crystal  space group  case  theory  remark  substitutional energy [eV]
AgZn2GaSe4  Pm  Pb incorporated on the Ga sublattice, 1 in 4  DFT-PBEsol  -  0.9
iridium(IV) oxide  P42/mnm  Zr incorporated on the Ir sublattice, 1 in 8  OFR2  doubtful: it includes the strain energy of another functional's geometry  -6.8
digallium tetraiodide  C2  Br incorporated on the I sublattice (site 2 of 2), 1 in 16  r²SCAN+rVV10  -  -0.4
HfCuZn  P31m  Cd incorporated on the Cu sublattice (next to 6 Hf and 3 Zn), 1 in 9  BEEF-vdW  -  1.2
Mo3B2  P4/mbm  La incorporated on the Mo sublattice (12-fold site), 1 in 18  DFT-r2SCAN  -  5.4
gamma-titanium monoaluminide  -  Mn incorporated on the Al sublattice, 1 in 16  DFT-PBEsol  -  0.6
orthorhombic calcium difluoride  -  W incorporated on the Ca sublattice, 1 in 8  DFT-PBEsol  -  10.6
Pd2GeO6  -  As substituting for O (next to 2 Ge and 1 Pd) in a sheet, 1 in 30  DFT-PBEsol  -  3.5
ordered Sc0.5Ga0.25Al0.25N  Pm  B incorporated on the Ga sublattice, 1 in 4  r²SCAN+rVV10  doubtful: it includes the strain energy of another functional's geometry  1.0
titanium disilicide  P3212  Cr incorporated on the Si sublattice, 1 in 18  DFT-PBEsol  -  2.1
Pb2TiNbO6  P4/mmm  Ru incorporated on the Ti sublattice, 1 in 4  DFT-PBEsol  -  5.3
MgLaRu  P31m  Au incorporated on the Ru sublattice (next to 3 La and 6 Mg), 1 in 9  MACE-MPA-0 (machine-learned potential)  -  -1.7
Au3NbTe4  P-43m  Se incorporated on the Te sublattice, 1 in 16  DFT-r2SCAN  -  -0.2
ordered Ge1.5Si1.5C2  Imm2  Ga incorporated on the Ge sublattice (site 1 of 3), 1 in 15  DFT-PBEsol  doubtful: it relaxed to a cell whose proportions differ from the given one's by over 8%  -0.8
La2TiRh4Si3  C222  Pb substituting for Si (4-fold site), 1 in 9  PET-MAD-S 1.6 (machine-learned potential)  -  1.7
α-Cu3V2O8  P-1  Al substituting for Cu (4-fold site), 1 in 6  GAM  doubtful: it includes the strain energy of another functional's geometry  -4.2
MgMo3S4  P-1  Sc incorporated on the Mg sublattice, 1 in 4  r²SCAN+D3(BJ)  -  -0.5
Hf3Te2  I4/mmm  Sn incorporated on the Hf sublattice (10-fold site), 1 in 15  r²SCAN+D3(BJ)  -  1.1
Ga5Al2As6Sb  R3m  Sn incorporated on the Al sublattice (next to 4 As), 1 in 6  DFT-r2SCAN  doubtful  1.9
wolfram  -  substitutional La impurity, 1 in 32  DFT-r2SCAN  -  4.6
β-Ge3N4  P63/m  Ta substituting for Ge, 1 in 12  DFT-PBEsol  -  -0.4
Fe5B2Si  I4/mcm  Co incorporated on the Fe sublattice (3-fold site), 1 in 20  DFT-r2SCAN  -  0.1
Mg4Pd2Sn5  P2/m  Sb substituting for Sn (site 2 of 3), 1 in 15  MS2  doubtful: it includes the strain energy of another functional's geometry  0.1
MgLaIr2Ge2  P-3m1  Ca incorporated on the La sublattice, 1 in 6  DFT-PBEsol  -  0.8
Hf3ZrO  P1  N incorporated on the O sublattice (next to 5 Hf and 1 Zr), 1 in 6  GAM  doubtful: it includes the strain energy of another functional's geometry  1.9
B20 nickel monosilicide  P213  Mg incorporated on the Si sublattice, 1 in 16  PET-OMAD-S (machine-learned potential)  -  -0.5
SnPt3S4Se4  P-3m1  Te incorporated on the S sublattice (site 1 of 2), 1 in 16  HSE06+D3(BJ)  doubtful: it includes the strain energy of another functional's geometry  0.2
AgZnInSe3  Cm  Tl incorporated on the In sublattice, 1 in 6  DFT-r2SCAN  -  1.2
SrCuBi  P-6m2  Sb incorporated on the Bi sublattice, 1 in 8  SG4  -  -0.5
Sr2Pt4AlSi3  C222  Eu incorporated on the Sr sublattice, 1 in 6  PET-OMat-S (machine-learned potential)  -  -0.5
A15 Nb3Pt  -  Ru incorporated on the Nb sublattice, 1 in 24  DFT-PBEsol  -  0.1
CsCl-type RhIn  -  Ge incorporated on the In sublattice, 1 in 16  vdW-DF-cx  doubtful: it includes the strain energy of another functional's geometry  0.4